Simulation summary

(01$\bar{1}$2) surface of InF$_3$, ligand transfer F* + SiBr4 → Br* + SiFBr3, which hands Br to a top In atom (originally bonded to 6 F), periodic surface cell, 1.17 nm² in area
functional: r²SCAN+rVV10
remark: not checked against measurements
relative energy of the most stable bound configuration found, referenced to the separated reactants: -1.61 eV
reaction energy from the deepest bound state found to the separated products: 0.57 eV

fluorinated β-Ga2O3(010), with 11.6 F per nm², ligand transfer F* + SiHCl(CH3)2 → H* + SiFCl(CH3)2, which hands H to a top Ga atom (originally bonded to 3 F and 2 O), 1.37 nm² cell
functional: ωB97M-V//r²SCAN+rVV10
remark: not checked against measurements; the surface is metastable, as it has a lower form
relative energy of the most stable bound configuration found, referenced to the separated reactants: -1.72 eV
reaction energy from the deepest bound state found to the separated products: 1.15 eV

am-Al$_2$O$_3$ with 7.2 F per nm² of surface, ligand transfer F* + AlH(CH3)2 → H* + AlF(CH3)2, which hands H to a top Al atom (originally bonded to 2 O and 2 F), periodic surface cell, 1.11 nm² in area
functional: HSE06-D3(BJ)//r²SCAN+rVV10
remark: not checked against measurements; one patch of a glass that a learned potential made; the surface is metastable, as it has a lower form
relative energy of the most stable bound configuration found, referenced to the separated reactants: -2.41 eV
reaction energy from the deepest bound state found to the separated products: 2.26 eV

(01$\bar{1}$2) surface of α-AlF$_3$ at its hexacoordinate site, ligand transfer F* + BCl3 → Cl* + BFCl2, which hands Cl to a top Al atom (originally bonded to 6 F), periodic surface cell, 1.92 nm² in area
functional: ωB97M-V//r²SCAN+rVV10
remark: not checked against measurements
relative energy of the most stable bound configuration found, referenced to the separated reactants: -1.51 eV
reaction energy from the deepest bound state found to the separated products: 1.21 eV

GaF3(01-12) at its fivefold site, ligand transfer F* + TiCl4 → Cl* + TiFCl3, which hands Cl to a top Ga atom (originally bonded to 5 F), 2.01 nm² cell
functional: r²SCAN+rVV10
remark: not checked against measurements
relative energy of the most stable bound configuration found, referenced to the separated reactants: -2.15 eV

ZnF2(110), ligand transfer F* + BBr3 → Br* + BFBr2, which hands Br to a top Zn atom (originally bonded to 5 F), 1.65 nm² cell
functional: r²SCAN+rVV10
remark: not checked against measurements
relative energy of the most stable bound configuration found, referenced to the separated reactants: -2.14 eV

($\bar{1}$11) surface of HfF$_4$, ligand transfer F* + Hhfac → hfac* + HF, which hands hfac to a top Hf atom (originally bonded to 6 F), periodic surface cell, 1.78 nm² in area
functional: rev-vdW-DF2//r²SCAN+rVV10
remark: not checked against measurements
relative energy of the most stable bound configuration found, referenced to the separated reactants: -1.13 eV
reaction energy from the deepest bound state found to the separated products: 0.77 eV

(010) surface of YF$_3$, ligand transfer F* + HCl → Cl* + HF, which hands Cl to a top Y atom (originally bonded to 8 F), periodic surface cell, 1.66 nm² in area
functional: ωB97M-V//r²SCAN+rVV10
remark: not checked against measurements
relative energy of the most stable bound configuration found, referenced to the separated reactants: -0.78 eV
reaction energy from the deepest bound state found to the separated products: 0.87 eV